| Compound | Symmetry | Functional | Vibrational contribution to the free energy at 50 K [meV/atom] | Vibrational contribution to the free energy at 100 K [meV/atom] | Vibrational contribution to the free energy at 200 K [meV/atom] | Vibrational contribution to the free energy at 298 K [meV/atom] | Vibrational contribution to the free energy at 600 K [meV/atom] | Vibrational contribution to the free energy at 1000 K [meV/atom] |
|---|---|---|---|---|---|---|---|---|
| C12H14CuN4O5 | C2, No. 5 | r2SCAN+rVV10 | 204 | 203 | 197 | 188 | 140 | 39 |
| chalcopyrite CuAlSe2 | I-42d, No. 122 | r2SCAN | 34 | 30 | 11 | -19 | -152 | -387 |
| Zr3WN6 | Cmc2_1, No. 36 | r2SCAN | 73 | 72 | 64 | 49 | -32 | -194 |
| cristobalite-type BAsO4 | I-4, No. 82 | r2SCAN | 104 | 103 | 97 | 87 | 26 | -105 |
| LaCu2O4 | C2/c, No. 15 | r2SCAN | 60 | 59 | 49 | 32 | -59 | -236 |
| CaZnGeO4 | Cmcm, No. 63 | r2SCAN | 67 | 65 | 56 | 39 | -49 | -220 |
| ZnS2O7 | P-1, No. 2 | r2SCAN | 96 | 94 | 85 | 70 | -7 | -160 |
| Cr3B2 | P4/mbm, No. 127 | r2SCAN | 75 | 74 | 69 | 57 | -14 | -163 |
| LaZn3N3 | P63/mmc | r2SCAN | 50 | 47 | 34 | 12 | -96 | -295 |
| Sc2Co3Si | P6_3/mmc, No. 194 | r2SCAN | 39 | 37 | 24 | 1 | -112 | -320 |
| Bi3In5S12 | C2/m, No. 12 | r2SCAN | 31 | 26 | 6 | -26 | -164 | -408 |
| NaMg(SO4)F | C2/c | r2SCAN | 83 | 82 | 73 | 57 | -25 | -185 |
| Ta5As4 | I4/m, No. 87 | r2SCAN | 30 | 27 | 9 | -21 | -153 | -388 |
| L12 Fe3Ga | Pm-3m | r2SCAN | 38 | 36 | 22 | -1 | -116 | -328 |
| RbPb2Br5 | I4/mcm, No. 140 | r2SCAN+rVV10 | 12 | 2 | -34 | -82 | -274 | -589 |
| YbCuBi | P6_3mc, No. 186 | r2SCAN | 15 | 7 | -25 | -69 | -248 | -546 |
| CuNiFe4O8 | C2/m, No. 12 | r2SCAN+U | 66 | 65 | 58 | 43 | -39 | -203 |
| SrCaSn2O6 | Pmn2_1, No. 31 | r2SCAN | 60 | 59 | 49 | 31 | -60 | -238 |
| MgHgSe2 | P3m1 | r2SCAN+rVV10 | 25 | 17 | -10 | -49 | -209 | -482 |
| Bi2Se2S | R3m | r2SCAN+rVV10 | 20 | 14 | -14 | -53 | -218 | -496 |
| ThTc2 | P63/mmc | r2SCAN | 23 | 17 | -8 | -44 | -199 | -465 |
| CuMn4AlSe8 | F-43m, No. 216 | r2SCAN | 28 | 24 | 3 | -29 | -171 | -418 |
| Sr6InCr(BO3)6 | R-3, No. 148 | r2SCAN+U | 89 | 87 | 79 | 64 | -15 | -171 |
| Nb2CP | P6_3/mmc, No. 194 | r2SCAN | 60 | 58 | 50 | 33 | -56 | -231 |
| orthorhombic PrScO3 | - | r2SCAN | 60 | 58 | 49 | 32 | -59 | -235 |
| BaIrTeO6 | P312 | r2SCAN | 66 | 64 | 53 | 34 | -58 | -235 |
| CsTcO4 | Pnma, No. 62 | r2SCAN | 61 | 55 | 33 | 4 | -123 | -346 |
| ScSb3Te6 | R-3m, No. 166 | r2SCAN+rVV10 | 17 | 9 | -21 | -63 | -237 | -528 |
| CaTi2O4 | Cmcm, No. 63 | r2SCAN+U | 66 | 66 | 59 | 46 | -33 | -192 |
| La2Si2O7 | P1, No. 1 | r2SCAN | 79 | 78 | 69 | 53 | -28 | -189 |
| Ba2Y2O5 | C2/m, No. 12 | r2SCAN | 47 | 44 | 31 | 9 | -100 | -303 |
| HoCuS2 | Pnma, No. 62 | r2SCAN | 32 | 28 | 8 | -23 | -159 | -399 |